First-principles data

compound	space group	system	theory	result
cubic K2PtBr6	-	tellurium at the bromine position, 1 in 24	LDA	mean separation between the doped site and its nearest neighbour (NN) 2.697 Å; relative change in mean atomic volume -0.521 %
WMoO6	P4/n	N substituting for O (next to 1 Mo), 1 in 24	PBE	mean separation between the doped site and its nearest neighbour (NN) 1.716 Å
magnesium zinc tungsten oxide MgZnW2O8	P2, monoclinic	phosphorus at the oxygen position (site 4 of 4), 1 in 16	PBE	mean separation between the doped site and its nearest neighbour (NN) 1.766 Å; relative change in mean atomic volume 14.92 %
vacancy-ordered double perovskite Rb2SnBr6	Fm-3m, cubic	tellurium at the bromine position, 16.7% Te	PBE	mean separation between the doped site and its nearest neighbour (NN) 2.797 Å; relative change in mean atomic volume 0.562 %